compound; symmetry; case; theory; computed energy gap [eV]
RhNiMnTa; I-4m2; at the lattice parameters of TaMnIrRh; PBEsol+DMFT; 0.00
GaGeP; P3m1; -; HSE06; 1.51